Sc2O3 (space group R-3c), -2% uniaxial strain along [1-100] | r2SCAN | elastic strain energy 3.538 meV atom⁻¹ | applied uniaxial stress (σ > 0 for tension) -4.848 GPa
NbWAl (space group P-6m2, hexagonal) | PBE | min. optical phonon freq. at Γ (imag. as negative) -215.3 cm⁻¹